Simulation summary

crystal, symmetry, system, functional, PL band width W(300 K) for hole capture by the 0 state [eV]
Ba3As14, P21/c, "Te on As's site, site 4e at 0.39 0.56 0.82", r2SCAN+rVV10 with HSE06 band edges, 0.28